Computed values

At the HSEsol level, beta-manganous sulfide shows a net magnetic moment μ of 0.00 μB per atom.
At the Boltzmann equation in PET-MAD, on a structure that the potential relaxed and DFT didn't level, Li4ZrTi3Pd4In4 [P-43m] (temperature: 300) shows a mean phonon thermal conductivity κ_ph at room temperature from the Peierls-Boltzmann equation with a learned interatomic potential of 3.40 W/mK, a lattice thermal conductivity along the most conductive direction at room temperature from the Boltzmann transport equation with a machine-learned potential of 3.40 W/mK, a MLIP-BTE phonon thermal conductivity at room temperature, minimised over all directions of 3.40 W/mK, a κ_L,max/κ_L,min at room temperature (MLIP, BTE) of 1.00, a Tr(κ_L)/3 of the isotope-pure crystal at room temperature from the phonon Boltzmann equation with an ML interatomic potential of 3.45 W/mK and a mean ratio of phonon linewidth to phonon frequency at room temperature from the Boltzmann equation with MLIP force constants of 1.41 %.
According to r2SCAN, ordered LuI0.5Br2.5 [No. 43] has a volume of 36.2 Å^3/atom.
According to r2SCAN+U, SmMoO3 [Pnma] (temperature: 300) (remark: without scattering by spins) has a maximum directional κ_L at room temperature from the r2SCAN+U phonon Boltzmann transport equation of 4.80 W/mK, a r2SCAN+U BTE mean phonon thermal conductivity at room temperature neglecting phonon-isotope scattering of 4.13 W/mK, a κ_ph,a (300 K, r2SCAN+U BTE) of 3.82 W/mK, a b-axis κ_L at room temperature from the phonon BTE with r2SCAN+U of 4.80 W/mK and a lattice thermal conductivity along the c axis at room temperature (BTE, r2SCAN+U) of 3.60 W/mK.
According to r2SCAN, Tm11S14 [Cm] has a minimum plasma frequency over all directions of 0.35 eV, a largest principal plasma frequency of 3.12 eV, a r.m.s. velocity on the Fermi surface of 4.57 10⁵ m/s, an electron mean free path–resistivity product λρ_0 of 36.9 10⁻¹⁶ Ω m², a ρλ along the best axis of 24.6 10⁻¹⁶ Ω m² and a signed spin polarisation of the current (majority +, minority −) of 0.00 %.
According to HSE06, Cs2 Cu1 Te4 Ti1 Tl1 [No. 19] has a computed minimum direct band gap of 2.24 eV and a computed band-gap energy (incl. SOC) of 2.00 eV.
At the r2SCAN level, Bi1 Hf2 Ir1 Pt1 Sn1 [No. 25] shows a volume of 21.7 Å^3/atom.
According to r2SCAN, yttrium digermanate [No. 12] has a density of 4.66 g/cm^3, an energy relative to competing phases of 23 meV per atom and a cohesive energy of 6.09 eV atom⁻¹.